Simulation summary

Calculations on Ru(hfac)2(CO)2 adsorbed on Ru(0001) precovered with 3.8 CO per nm² (1.59 nm² cell, hfac: hexafluoroacetylacetonate) with rev-vdW-DF2 (remark: this method missed its lab check on clean surfaces) yield an adsorption energy (negative if bound) of -2.95 eV and a change in adsorption energy from the clean surface (positive if weaker) of 0.40 eV.
With HSE06 on r²SCAN geometries, we obtain for an O atom (bonded to 1 In and 3 Zn; 2.53 Å from the defect) at interstitial H (charge -1; as H on metal; nearest metals Zn at 1.6 Å, Zn at 1.7 Å, Zn at 2.0 Å, Zn at 2.6 Å and Zn at 3.4 Å) in non-crystalline In-Zn oxide of metal composition In:Zn = 1:3 (remark: such values missed their lab check; a learned potential made the glass; usually not the lowest form at this charge) a quadrupole coupling C_Q of ¹⁷O of -0.89 MHz.
Calculations on a Zr atom (bonded to 4 N, and to F of the surface) of intact adsorbed Zr(NMe2)4 on (101)-oriented α-cristobalite SiO$_{2}$ with 4.9 × 10¹⁴ surface F atoms/cm² (coverage 0.61 per nm²) with PBEsol ΔSCF on r²SCAN+rVV10 geometries (remark: not checked against measurements; at best metastable, as a reacted form is lower; less sure for a transition metal in a compound) yield a core-level Zr 3d5/2 binding-energy shift (relative to Zr bonded to 4 N in gaseous Zr(NMe2)4) of 1.15 eV.
Calculations on cubic SrTiO$_{3}$:La (Pm-3m) with La_Sr on 3.7% of Sr sites, 6.2×10²⁰ cm⁻³ (periodic array of neutral dopants, at the undoped r2SCAN lattice, no spin-orbit coupling) with LAK on r²SCAN geometries (remark: not checked against measurements; forms that distort the whole host were lower) yield a Fermi level above the conduction band edge (undoped host with as many electrons in rigid bands) of 0.108 eV and a density of states at the Fermi level (undoped host with as many electrons in rigid bands) of 9.5e+21 per eV per cm³.
Calculations on the reaction SnH3* + H* → SnH2* + H2(g) (elimination from an adsorbed fragment; the group's H leaves with the other site's H) at neighbouring atoms of two dimers in one row (Ge-SnH3 and Ge-H) on otherwise H-covered Ge(001)-2×1 (2.56 nm² cell) with rev-vdW-DF2//r²SCAN+rVV10 (remark: not checked against measurements) yield an activation barrier of 1.56 eV and a reverse barrier (from the adsorbed products) of 1.33 eV.
With PBEsol on r²SCAN geometries, we obtain for Fe at the N position (Fe$_{N}$) in vanadium nitride [P-6m2, #187] (remark: not checked against measurements) a solution energy (against bulk Fe and N2) of 7.99 eV.
With DD-r²SCAN, we obtain for Co on Ti's site in tetragonal SrTiO3 [I4/mcm] (net spin 4 μB at charge -1 and 3 μB at charge -2) (remark: depends on the cell's size; may include a distortion of the host itself) a mass-weighted displacement ΔQ between the charge states (-1/-2) of 1.84 amu^½ Å and a largest displacement of an atom between the charge states (-1/-2) of 0.16 Å.
Calculations on Sb-substituted α-Ga$_{2}$O$_{3}$ (R-3c) ([Sb] = 1.3×10²¹ cm⁻³, 3.12% of Ga sites) (periodic array of neutral dopants, at the undoped r2SCAN lattice, no spin-orbit coupling) with DFT (r2SCAN) (remark: not checked against measurements; one dopant per cell can't show mixed charge states) yield a number of free carriers per dopant in the host's bands of 0.00.
Calculations on the reaction WCl5 → WCl4* + Cl* (dissociative adsorption) on clean tungsten (110) surface (1.13 nm² cell) with rev-vdW-DF2//r²SCAN+rVV10 (remark: r2SCAN+rVV10 missed its lab check on barriers; a barrierless path may exist; a lower path may exist) yield an activation barrier (from the adsorbed state) of 0.36 eV, a transition-state energy (relative to the separated reactants) of -5.29 eV and a reverse barrier of 0.55 eV.
With DFT (r2SCAN), we obtain for N at the O position next to H in an interstitial position (N$_{O}$–H$_{i}$) in rhombohedral lanthanum aluminate (charge 0, C1 symmetry, local vibrational mode: the highest of 2, mainly a stretch of N-H) a harmonic wavenumber of 3575 cm-1, a harmonic wavenumber (D in place of the defect's H) of 2605 cm-1 and a harmonic wavenumber (¹⁵N in place of ¹⁴N at the defect's N) of 3567 cm-1.
Calculations on Si occupying one C site near the interface between (0001)-oriented 4H-SiC and its Al$_{2}$O$_{3}$ overlayer (0.5 Å into the 4H-SiC from interface 2, the C face, (000-1), of 4H-SiC against Al2O3, at a site bonded to 1 O + 3 Si) with DFT (r2SCAN) (remark: one site in one model; involves a charge that breaks a bond of the interface's own; not converged with the cell's size; the same calculation in HSE06 missed its lab check) yield an effective correlation energy U (charge 0) of 0.91 eV and an effective correlation energy U (charge -1) of -0.28 eV.
With DFT (r2SCAN), we obtain for an O atom (bonded to 4 Zn; 3.48 Å from the defect) at interstitial H (charge +1; as a hydroxyl; nearest metals Zn at 2.4 Å, Zn at 2.5 Å, Zn at 2.6 Å, Ga at 2.9 Å and Zn at 3.2 Å) in amorphous oxide with a metal composition of In:Ga:Zn = 2:1:3 (remark: not checked against measurements; a learned potential made the glass; includes a lasting rearrangement of the glass; without the cell's charged background, about 0.2 eV higher per unit of positive charge; with the core hole its sign may differ) an initial-state O 1s binding-energy shift (relative to its element's mean in the defect-free film) of 0.02 eV and an initial-state O 1s binding-energy shift (relative to the same atom without the defect) of -0.03 eV.
Calculations on Be at the B position next to Be at the B position (BeB–BeB) in h-boron nitride (at the measured lattice, charge -1, spin 1/2, about C2 symmetry, nucleus: N with 2 B at 1.41 Å and 1 Be at 1.56 Å, 2.59 Å from the atom with the most spin, mean of 2 alike) with hybrid DFT (HSE06) yield a net p spin on the atom (in its PAW sphere) of 0.034 electrons.
Calculations on polar orthorhombic (Pca21) HfO$_{2}$ with In on 6.25% of the cation sites and compensating vacancies on 1.56% of the O sites (clamped to the polar phase's (001) plane at -2% biaxial strain, in its own lowest orientation, one quasi-random Hf30In2O63 cell) with r²SCAN+rVV10 yield a mean Bader charge of In of 2.00 e, a mean Bader charge of Hf of 2.73 e and a mean Bader charge of O of -1.36 e.
With r²SCAN+rVV10, we obtain for a dangling bond of N3≡Ga• type near the Al$_{0.25}$Ga$_{0.75}$N(0001)/Al$_{2}$O$_{3}$ interface (0.9 Å into the Al0.25Ga0.75N from interface 1, the Ga face, (0001), of Al0.25Ga0.75N against Al2O3, total charge 0, reaction: Ga• + HCl → Ga-Cl + H) (remark: one path at one site in one model; not checked against measurements) a reaction energy from separated reactants to separated products of 1.21 eV.
Calculations on an In atom (bonded to 6 O; 3.87 Å from the defect) at an O vacancy with one H 2.1 Å away (charge -1; as H on metal; the missing O was bonded to 2 In and 1 Ga; the metals nearest to the vacant site are Ga at 1.5 Å, In at 1.7 Å, In at 2.3 Å, Ga at 3.8 Å and In at 3.9 Å) in amorphous oxide with a metal composition of In:Ga:Zn = 2:1:1 with DFT (r2SCAN) (remark: such values missed their lab check, which had only other elements; a learned potential made the glass; metals trap two of the electrons, and in HSE06 such forms are almost never as stable as charge +1) yield a quadrupole coupling C_Q of ¹¹⁵In of 137 MHz and a field-gradient asymmetry η of 0.40.
With PBEsol on HSE06 geometries, we obtain for Al at the La position (AlLa) in hexagonal lanthanum oxide [P-3m1, #164] (charge -1, spin 1/2, about Cs symmetry, nucleus: La with 7 O at 2.35 to 2.70 Å, 8.62 Å from the atom with the most spin) (remark: hardly checked against measurements for such a metal; the cell is far too small for this state; the orbital term is left out, and may be large; the isotropic part lacks core polarization) an isotropic ¹³⁹La hyperfine coupling a of 15.0 MHz and an axial ¹³⁹La hyperfine coupling b (A∥ = a + 2b) of -0.30 MHz.
With DD-PBE0 on r²SCAN geometries, we obtain for Ru interstitial in a-GeSe (charge 0, mean over cells' lowest sites) (remark: not checked against measurements; a learned potential made the glass) a solution energy (against a free Ru atom) of -6.66 eV.
With r²SCAN molecular dynamics, we obtain for one impact of a neutral 5 eV H atom on bare amorphous Al2O3 (incident along the normal, on a line that passes 0.79 Å from O 0.6 Å below the top and 0.88 Å from Al 1.2 Å below the top, slab at 0 K) (remark: one trajectory, not a mean; a learned potential made the glass) a kinetic energy of the atoms that stay (at the run's end, after 86 fs) of 0.59 eV, a gain in potential energy (at the run's end, after 86 fs) of 0.72 eV and an energy carried off by the damping that stands for the surrounding solid (at the run's end, after 86 fs) of 0.02 eV.
Calculations on Au diffusing by the vacancy mechanism in hafnium carbide [Fm-3m, #225] (on Hf's site, paired with a vacancy of Hf) with optB86b-vdW on r²SCAN geometries (remark: not checked against measurements) yield a solute-vacancy binding energy (positive if they attract) of 3.05 eV.
Calculations on Ir(acac)(CO)$_{2}$* → Ir(CH$_{3}$C(O)CC(CH$_{3}$)O)(CO)$_{2}$* + H* on Ir(211) with an B precoverage of 2.2 per nm² (1.82 nm² cell, acac: acetylacetonate) with optB88-vdW//rev-vdW-DF2 (remark: the same calculation in rev-vdW-DF2 missed its lab check on clean surfaces' barriers) yield an activation barrier from the adsorbed reactant of 1.15 eV and an energy of the transition state relative to the gas-phase reactant of -2.39 eV.
With DFT (r2SCAN), we obtain for interstitial H near the interface of Al2O3 on cation-terminated In0.5Ga0.5As(001) (7.3 Å into the In0.5Ga0.5As from interface 1, the upper cation-terminated (001) face of In0.5Ga0.5As against Al2O3, bonded to 1 As at charge +1, bonded to 1 Ga at charge -1) (remark: one site in one model; shallow levels aren't counted) a stable charge across the gap of In0.5Ga0.5As of 1 e.
Calculations on the band of the rock of CH3 bonded to N (the 3rd highest in wavenumber of 4 such; one mode per cell) at the reacting site before the step O-H* + O-SiMe2(NMe2)* → (O)2SiMe2* + HNMe2 (earlier: SiMe2(NMe2)2 binds at O-H and loses NMe2 as HNMe2) on amorphous InGaZnO4 with 6.9 OH per nm² (1.2 nm² cell) with rev-vdW-DF2 (remark: not checked against measurements; one small patch, and a learned potential made the glass) yield an infrared intensity (per cell, field normal to the surface) of 0.4 km/mol.
With DD-RSH-CAM, we obtain for Li at the Ti position (LiTi) in PZT 50/50 [R3m, #160] (remark: this charge state isn't settled) a distance from the Li atom to its nearest neighbour, O (charge +2) of 1.93 Å, a displacement of the Li atom from the lattice site (charge +2) of 0.38 Å, a distance from the Li atom to its nearest neighbour, O (charge 0) of 1.88 Å, a displacement of the Li atom from the lattice site (charge 0) of 0.40 Å, a distance from the Li atom to its nearest neighbour, O (charge -3) of 2.01 Å and a displacement of the Li atom from the lattice site (charge -3) of 0.10 Å.
With r²SCAN on HSE06 geometries, we obtain for Al at the Zr position next to W at the Hf position (AlZr–WHf) in HZO [Pc, #7] (polar orthorhombic phase, Hf and Zr in alternate (001) planes, charge -1, spin 1, about C1 symmetry, nucleus: O with 1 W at 2.05 Å, 1 Al at 2.08 Å, 1 Zr at 2.11 Å and 1 Hf at 2.24 Å, 2.05 Å from the atom with the most spin) (remark: in a test radical the isotropic part was over 25% off the all-electron value) an isotropic ¹⁷O hyperfine coupling a of -2.15 MHz and an axial ¹⁷O hyperfine coupling b (A∥ = a + 2b) of 2.28 MHz.
With rev-vdW-DF2, we obtain for the reaction MoO2(acac)2* → MoO(acac)2* + O* on Mo(110) precovered with 9.1 NH per nm² (1.75 nm² cell, acac: acetylacetonate) (remark: the layer has a lower arrangement that the search missed; the barrier may be too high, as the path starts above the reactants' lowest state; the layer rearranges into a higher form than its reference, and a lower one may exist) a Mo-O distance in the transition state (breaking bond) of 2.90 Å, a magnitude of the transition state's imaginary frequency (rigid slab) of 256 cm-1, a net Bader charge on the adsorbate in the transition state of -2.49 e and a zero-point correction to the forward barrier of -0.04 eV.
With RPBE, we obtain for Zn at the coincidence interface of Mo(110) with O-terminated α-quartz SiO2(0001) (one solute atom per 1.19 nm², matched at 17:6 surface cells, rotated by 4.7°, SiO2 strained by -0.9% and -4.3%) (remark: not checked against measurements; an idealized interface, with no sites tried inside the SiO2; the partner has distorted) a segregation energy from a substitutional site in bulk Mo (negative if bound) (most stable site) of -0.81 eV.
Calculations on an M-phase (P21/c) ZrO$_{2}$ (-111) film with 6 layers of metal ions and vacuum on both sides (bare, doped with 2 Sc for Zr and 1 O vacancy per 44 Å² cell, dopants in the second cation layer) with LDA on r²SCAN+rVV10 geometries (remark: the same calculation in r2SCAN+rVV10 missed its lab check; includes a move of the O vacancy to the surface) yield a segregation energy from the film's middle (negative if favorable) of -0.395 eV per Sc.
Calculations on the activated complex in the gas-phase protolytic reaction between Ta(OH)$_{2}$Br$_{3}$ and H$_{2}$O that yields Ta(OH)$_{3}$Br$_{2}$ and HBr (singlet path, step 1 of 2) with ωB97X-D3(BJ) yield a magnitude of the imaginary frequency of 66 cm-1 and a total Hirshfeld charge on the first reactant's atoms of -0.14 e.
Calculations on an In atom (bonded to 6 O; 3.47 Å from the defect) at an O vacancy (charge 0; the missing O was bonded to 1 In and 2 Ga; nearest metals In at 1.4 Å, Ga at 1.8 Å, Ga at 2.3 Å, In at 3.5 Å and In at 3.5 Å) in amorphous oxide with a metal composition of In:Ga:Zn = 3:1:1 with LAK on r²SCAN geometries (remark: such values missed their lab check, which had only other elements; a learned potential made the glass; it may ionize in a larger cell) yield a quadrupole coupling C_Q of ¹¹⁵In of 121 MHz.
Calculations on a Zn atom (bonded to 4 O; 3.13 Å from the defect) at interstitial H (charge -1; as H on metal; nearest metals Zn at 1.6 Å, Zn at 1.7 Å, Zn at 2.8 Å, Ga at 3.0 Å and Zn at 3.1 Å) in non-crystalline Ga-Zn oxide of metal composition Ga:Zn = 2:1 with DFT (r2SCAN) (remark: such values missed their lab check; a learned potential made the glass; usually not the lowest form at this charge) yield a quadrupole coupling C_Q of ⁶⁷Zn of 22.5 MHz and a field-gradient asymmetry η of 0.20.
Calculations on an O atom (neighbours Ga at 1.88 Å (which has 4 O), Zn at 1.97 Å (4 O), Zn at 2.01 Å (3 O), Zn at 2.03 Å (4 O); 3.19 Å from the defect) at an O vacancy (charge +2; the missing O was bonded to 2 Ga and 1 Zn; nearest metals Zn at 2.3 Å, Ga at 2.9 Å, Ga at 2.9 Å, Zn at 3.0 Å and Zn at 3.2 Å) in non-crystalline Ga-Zn oxide of metal composition Ga:Zn = 1:5 with DFT (r2SCAN) (remark: such values missed their lab check; a learned potential made the glass; includes a lasting rearrangement of the glass) yield a quadrupole coupling C_Q of ¹⁷O of 1.49 MHz and a field-gradient asymmetry η of 0.44.